Computed values

crystal & case & functional & remark & ¹¹⁵In quadrupolar coupling constant C_Q [MHz] \\
\hline
indium zinc oxide (amorphous, 1 In per 5 Zn) & In atom (bonded to 5 O; to 6 O without the defect; 2.26 Å from the defect) at an O vacancy (charge +2; the missing O was bonded to 1 In and 3 Zn; nearest metals Zn at 2.2 Å, In at 2.3 Å, Zn at 2.3 Å, Zn at 2.5 Å and Zn at 3.3 Å) & LAK on r2SCAN geometries & such values missed their lab check, which had only other elements; a learned potential made the glass & 292 \\
In$_{2}$O$_{3}$ in the amorphous phase & In atom (bonded to 5 O; to 6 O without the defect; 3.93 Å from the defect) at an O vacancy (charge +2; the missing O was bonded to 4 In; nearest metals In at 2.1 Å, In at 2.3 Å, In at 2.6 Å, In at 2.7 Å and In at 3.3 Å) & LAK on r2SCAN geometries & such values missed their lab check, which had only other elements; a learned potential made the glass & 245 \\